First-principles data

| compound | space group | system | functional | remark | result |
|---|---|---|---|---|---|
| Cd6S4SeTe | C2 | - | r²SCAN | doubtful: the cell and its end members may not have kept one structure | energy of mixing from Cd3S2Se and Cd3S2Te in the C2/c structure 3.682 meV/atom |
| AlMn | P4/mmm | Ni incorporated on the Mn sublattice (NiMn), 25% Ni | OFR2 | - | density of states within about 0.4 eV of the Fermi level 0.756 states/eV per atom; spin polarisation near the Fermi level -55.99 %; net spin moment of the cell 5.067 μB; largest spin moment on one atom 1.786 μB |
| CuLaPdZn | R3m | In incorporated on the Zn sublattice (InZn), 1 in 8 | GGA-PBEsol | - | substitution energy 0.03 eV |
| Ti3MoC3 | Cmcm | (001) surface, 4.3 Å film | LDA | doubtful: it includes the strain energy of another functional's geometry | surface energy 2.23 J/m² |